Computed values

With unimolecular rate theory on r2SCAN-D4//PBE0-D3(BJ), we obtain for gaseous Zn(C2H5)2 (10 Pa in 100 Pa of N2) (remark: the same calculation in ωB97M-V missed its lab check on main-group rates; faster routes may be missing) a log10 of the total one-step unimolecular decomposition rate in s⁻¹ (100 °C) of -11.6, a log10 of the total one-step unimolecular decomposition rate in s⁻¹ (200 °C) of -6.4, a log10 of the total one-step unimolecular decomposition rate in s⁻¹ (300 °C) of -2.9, a log10 of the total one-step unimolecular decomposition rate in s⁻¹ (400 °C) of 0.0 and a temperature at which the total one-step unimolecular decomposition rate reaches 0.01 s⁻¹ of 330 °C.